crystal	symmetry	method	ω_max(Γ) of the simulation cell [cm⁻¹]
CuAg2InTiSe4	P-42m	MACE-MPA-0 (machine-learned potential)	277.9
K2PdCd2Cl8	C2/m	MACE-MPA-0 (machine-learned potential)	332.0